First-principles data

At the DFT-r2SCAN level, the 16 non-hydroxyl O atoms (those within 4 Å of the defect) at an O vacancy holding two H (charge +2; as one H on metal and a hydroxyl; the missing O was bonded to 1 In, 1 Ga and 1 Zn; nearest metals Ga at 1.8 Å, In at 2.1 Å, Zn at 2.6 Å, Ga at 3.1 Å and Zn at 3.8 Å) in amorphous InGaZnO4 of low density (4.75 g/cm³) (remark: not checked against measurements; a learned potential made the glass; without the cell's charged background, about 0.2 eV higher per unit of positive charge) shows a mean initial-state ΔE_B(O 1s) relative to the same atoms with no defect of 0.21 eV.